First-principles data

According to r2SCAN+rVV10, C9H7NO2 [P21] has an average QTAIM atomic volume of C of 9.4 Å^3, an average QTAIM atomic volume of H of 6.1 Å^3, an average QTAIM atomic volume of O of 18.4 Å^3 and an average QTAIM atomic volume of N of 11.2 Å^3.
At the DFT (r2SCAN) level, Hf<sub>2</sub>Ni<sub>3</sub>Si<sub>4</sub> [Cmce] shows an average QTAIM atomic volume of Hf of 13.1 Å^3, an average QTAIM atomic volume of Ni of 12.7 Å^3 and an average QTAIM atomic volume of Si of 13.8 Å^3.
At the r2SCAN+rVV10 level, CaLa3N [Pm-3m] shows an average QTAIM atomic volume of Ca of 18.8 Å^3, an average QTAIM atomic volume of La of 36.9 Å^3 and an average QTAIM atomic volume of N of 16.7 Å^3.
According to DFT (r2SCAN), ScNbRu2 [P4/mmm] has an average QTAIM atomic volume of Sc of 9.4 Å^3, an average QTAIM atomic volume of Nb of 13.8 Å^3 and an average QTAIM atomic volume of Ru of 20.2 Å^3.
At the DFT (r2SCAN) level, Mg<sub>3</sub>PdPt<sub>2</sub>In<sub>3</sub> [P-62m] shows an average QTAIM atomic volume of Mg of 6.2 Å^3, an average QTAIM atomic volume of Pd of 23.4 Å^3, an average QTAIM atomic volume of Pt of 30.7 Å^3 and an average QTAIM atomic volume of In of 21.6 Å^3.
At the r2SCAN+rVV10 level, C4H10HgS2 [C2/c] shows an average QTAIM atomic volume of Hg of 24.5 Å^3, an average QTAIM atomic volume of C of 9.4 Å^3, an average QTAIM atomic volume of H of 6.6 Å^3 and an average QTAIM atomic volume of S of 24.4 Å^3.
At the DFT (r2SCAN) level, Ti<sub>6</sub>AlGe<sub>3</sub> [Cmcm] shows an average QTAIM atomic volume of Ti of 12.7 Å^3, an average QTAIM atomic volume of Al of 18.6 Å^3 and an average QTAIM atomic volume of Ge of 22.5 Å^3.
According to DFT (r2SCAN), Nb<sub>4</sub>VRu<sub>5</sub> [P4/mmm] has an average QTAIM atomic volume of Nb of 13.4 Å^3, an average QTAIM atomic volume of V of 9.1 Å^3 and an average QTAIM atomic volume of Ru of 18.1 Å^3.
At the DFT (r2SCAN) level, SrGa<sub>2</sub>P<sub>2</sub> [R-3m] shows an average QTAIM atomic volume of Sr of 18.6 Å^3, an average QTAIM atomic volume of Ga of 17.8 Å^3 and an average QTAIM atomic volume of P of 28.8 Å^3.
At the r2SCAN+U level, SrMn4O8 [C2/m] shows an average QTAIM atomic volume of Sr of 19.6 Å^3, an average QTAIM atomic volume of Mn of 7.6 Å^3 and an average QTAIM atomic volume of O of 14.5 Å^3.
According to r2SCAN+rVV10, Rb<sub>5</sub>CeO<sub>4</sub> [Cmmm] has an average QTAIM atomic volume of Rb of 35.2 Å^3, an average QTAIM atomic volume of Ce of 16.8 Å^3 and an average QTAIM atomic volume of O of 18.1 Å^3.
According to DFT (r2SCAN), Li<sub>2</sub>SrCl<sub>4</sub> [I-42d] has an average QTAIM atomic volume of Li of 3.8 Å^3, an average QTAIM atomic volume of Sr of 18.4 Å^3 and an average QTAIM atomic volume of Cl of 34.1 Å^3.
At the DFT (r2SCAN) level, HfZr<sub>2</sub>Ni<sub>4</sub>Si<sub>4</sub> [Immm] shows an average QTAIM atomic volume of Hf of 14.1 Å^3, an average QTAIM atomic volume of Zr of 12.8 Å^3, an average QTAIM atomic volume of Ni of 12.9 Å^3 and an average QTAIM atomic volume of Si of 15.8 Å^3.
According to DFT (r2SCAN), SrLaAl [P63/mmc] has an average QTAIM atomic volume of Sr of 22.5 Å^3, an average QTAIM atomic volume of La of 30.6 Å^3 and an average QTAIM atomic volume of Al of 45.2 Å^3.
According to DFT (r2SCAN), Mg<sub>3</sub>PtAl<sub>3</sub>Ge<sub>2</sub> [P-62m] has an average QTAIM atomic volume of Mg of 6.2 Å^3, an average QTAIM atomic volume of Pt of 39.8 Å^3, an average QTAIM atomic volume of Al of 9.0 Å^3 and an average QTAIM atomic volume of Ge of 36.0 Å^3.
According to DFT (r2SCAN), Ti<sub>2</sub>IrPdAl<sub>2</sub> [P-6m2] has an average QTAIM atomic volume of Ti of 10.6 Å^3, an average QTAIM atomic volume of Ir of 29.6 Å^3, an average QTAIM atomic volume of Pd of 24.3 Å^3 and an average QTAIM atomic volume of Al of 7.6 Å^3.